Simulation summary

Crystal  Symmetry  Case  Method  Remark  net p-electron spin within the atom's projector augmented-wave sphere [electrons]
HfO2  Pca21  In on Hf's site, charge +1, spin 1, about C1 symmetry, nucleus: O with 2 Hf at 2.12 to 2.18 Å, 1 In at 2.33 Å and 1 O at 2.42 Å, with the most spin  HSE06 hybrid DFT  a lower, rearranged state exists; the electron may be partly the host's own  0.597
theta-Al2O3  C2/m  Hf at the Al position (HfAl), charge 0, spin 1/2, on the Al site with 6 O at a mean 1.93 Å, about Cs symmetry, nucleus: O with 3 Al at 1.75 to 1.88 Å, 3.43 Å from the atom with the most spin  HSE06 hybrid DFT  -  0.011
wurtzite AlN  -  Be–Li complex (BeAl–LiAl), charge -1, spin 1, about C1 symmetry, nucleus: N with 3 Al at 1.89 to 1.90 Å and 1 Li at 2.30 Å, 3.44 Å from the atom with the most spin  HSE06 hybrid DFT  -  0.480